Simulation summary

| formula | symmetry | system | theory | result |
|---|---|---|---|---|
| lead hafnium oxide Pb₃Hf₂O₇ | I4/mmm, #139 | - | DFT-HSE06 | computed minimum vertical band gap 3.054 eV |
| scandium indium selenide ScInSe₃ | P2₁/m, #11 | - | rev-vdW-DF2 | hole effective mass mh* harmonically averaged over directions 0.374 m_e |
| radium strontium selenide RaSr₂Se₃ | P3̄m1, #164 | - | DFT-PBEsol | formation energy -2.00 eV/atom |
| NbVN2 | Pmm2 | 1 + 1 superlattice | PET-MAD-S 1.6 (machine-learned potential) | incompressibility 273 GPa |
| La2C2N4ClF | Pm | - | DFT-HSE06 | atomic volume 15.3 A^3/atom |
| ThNBr | P4/nmm, #129 | -0.5% biaxial strain in the (001) plane | M05 | computed minimum vertical band gap 5.153 eV |
| MgGeN₂ | R3̄m, #166 | - | TASK | electron effective mass m* 0.44 m_e |
| MgScPdCu | F-43m | - | DFT-HSE06 | near-Fermi-level density of states (DOS, window half-width ≈ 0.2 eV) 0.538 states/eV per atom; average electron speed at the Fermi level 6.899 10⁵ m/s |